Calculated properties

Formula & System & Theory & Remark & Arrhenius activation energy E$_{a}$ with the adsorbed state as initial state, T = 250 °C [eV] & Common logarithm of the forward reaction rate coefficient (per second, from the adsorbed state) at 250 °C & lg(k$_{rev}$/s⁻¹), T = 250 °C & log10 of the forward turnover frequency in s⁻¹ at 250 °C, neglecting the reverse reaction \\
\hline
TiC(100) (clean surface) & reaction H2 → H* + H*, at a gas pressure of 10 Pa, in a 1.21 nm² simulation cell & transition-state theory on optB88-vdW//r2SCAN+rVV10 & r2SCAN+rVV10 missed its lab check on barriers & 0.76 & 4.4 & -1.6 & -4.3 \\